V_O near the a-HfO$_{2}$/a-InGaZnO$_{4}$ interface, a-HfO$_{2}$ side, 5.6 Å from interface 2, site with 3 Hf nearest neighbors | hybrid DFT (HSE06) (remark: one site in one model; shallow levels aren't counted; the defect moves or rebonds away from this site; a lower structure may be missing) | charge state stable throughout the band gap of amorphous InGaZnO$_{4}$ 2 e
oxygen vacancy with incorporated chlorine near the interface of amorphous SiO$_{2}$ on amorphous InGaZnO$_{4}$, model 2, depth in a-InGaZnO$_{4}$ = 3.2 Å, relative to interface 1 | HISS (remark: one site in one model; shallow levels aren't counted) | charge state stable throughout the band gap of amorphous InGaZnO$_{4}$ 1 e
O vacancy with added F near the amorphous Al$_{2}$O$_{3}$/amorphous InGaZnO$_{4}$ interface, depth in a-Al$_{2}$O$_{3}$ = 5.1 Å, relative to interface 2 | DFT (r2SCAN) (remark: one site in one model; shallow levels aren't counted) | charge state stable throughout the band gap of amorphous InGaZnO$_{4}$ 1 e